Simulation summary

gaseous ZrPhCl3, name: trichloro(phenyl)zirconium by ωB97X-D3(BJ) → Hirshfeld charge on Zr 0.64 e, Hirshfeld charge on the phenyl ligand -0.09 e, Hirshfeld charge on each Cl atom -0.18 e
gaseous ZrF3⁻, singlet, anion of: zirconium trifluoride by ωB97X-D3(BJ) → Hirshfeld charge on Zr 0.04 e, Hirshfeld charge on each F atom -0.35 e
gaseous ZrClBr3⁺, doublet, cation of: tribromochlorozirconium by ωB97X-D3(BJ) → Hirshfeld charge on Zr 0.70 e, Hirshfeld charge on Cl -0.05 e, least positive Hirshfeld partial charge among the bromine atoms 0.01 e, most positive Hirshfeld charge on a single Br atom 0.17 e, integrated spin density on the Zr atom (Hirshfeld partitioning) -0.01, integrated spin density on the Cl atom (Hirshfeld partitioning) 0.00
gaseous Zr(NEtMe)2, name: bis(ethylmethylamido)zirconium by ωB97X-D3(BJ) (remark: a ground state's spin is unsure) → Hirshfeld charge on Zr 0.26 e, Hirshfeld charge on each ethylmethylamido ligand -0.12 e
gaseous ZrF4(C2H4)⁺, doublet, in loosely held pieces, cation of: (ethylene)tetrafluorozirconium by ωB97X-D3(BJ) → Hirshfeld charge on Zr 1.13 e, least positive Hirshfeld partial charge among the fluorine atoms -0.23 e, most positive Hirshfeld charge on a single F atom -0.19 e, integrated spin density on the Zr atom (Hirshfeld partitioning) 0.01, least positive Hirshfeld spin population of any fluorine atom 0.00, highest F Hirshfeld spin population 0.08
gaseous ZrH3(SH)⁺, doublet, rearranged, cation of: trihydrido(sulfanyl)zirconium by ωB97X-D3(BJ) → Hirshfeld charge on Zr 0.93 e, integrated spin density on the Zr atom (Hirshfeld partitioning) 0.89
gaseous ZrMeCl3⁺, doublet, cation of: trichloro(methyl)zirconium by ωB97X-D3(BJ) → Hirshfeld charge on Zr 0.80 e, sum of Hirshfeld atomic charges over the CH3 ligand 0.36 e, Hirshfeld charge on each Cl atom -0.05 e, integrated spin density on the Zr atom (Hirshfeld partitioning) 0.21, Hirshfeld spin population on CH₃ 0.78, Hirshfeld ρs per Cl atom 0.00
gaseous Zr(CH2Ph)Cl3, name: (benzyl)trichlorozirconium by ωB97X-D3(BJ) → Hirshfeld charge on Zr 0.57 e, Hirshfeld charge on the benzyl ligand 0.04 e, least positive Hirshfeld partial charge among the chlorine atoms -0.24 e, most positive Hirshfeld charge on a single Cl atom -0.19 e
gaseous Zr(GeH3)Cl3⁺, doublet, cation of: trichloro(germyl)zirconium by ωB97X-D3(BJ) → Hirshfeld charge on Zr 0.70 e, Hirshfeld charge on the germyl ligand 0.50 e, Hirshfeld charge on each Cl atom -0.06 e, integrated spin density on the Zr atom (Hirshfeld partitioning) 0.18, Hirshfeld spin population on the germyl ligand 0.74, Hirshfeld ρs per Cl atom 0.02
gaseous ZrCp(NH2)2, name: diamido(cyclopentadienyl)zirconium by ωB97X-D3(BJ) → Hirshfeld charge on Zr 0.48 e, Hirshfeld charge on the Cp ligand -0.07 e, sum of Hirshfeld atomic charges within each amido ligand -0.21 e, integrated spin density on the Zr atom (Hirshfeld partitioning) 0.86, integrated spin density on the cyclopentadienyl moiety (Hirshfeld partitioning) 0.12, Hirshfeld spin population of each amido (NH₂) group 0.01
gaseous Zr(SiMe3)Cl3⁺, doublet, cation of: trichloro(trimethylsilyl)zirconium by ωB97X-D3(BJ) → Hirshfeld charge on Zr 0.70 e, Hirshfeld charge on the trimethylsilyl ligand 0.57 e, Hirshfeld charge on each Cl atom -0.09 e, integrated spin density on the Zr atom (Hirshfeld partitioning) 0.48, Hirshfeld spin population on the trimethylsilyl ligand 0.51, Hirshfeld ρs per Cl atom 0.00
gaseous Zr(SH), name: (sulfanyl)zirconium by ωB97X-D3(BJ) (remark: a ground state's spin is unsure; the neutral has a lower form) → Hirshfeld charge on Zr 0.24 e, sum of Hirshfeld atomic charges over the SH fragment -0.24 e, integrated spin density on the Zr atom (Hirshfeld partitioning) 2.91, Hirshfeld spin population on the sulfanyl ligand 0.09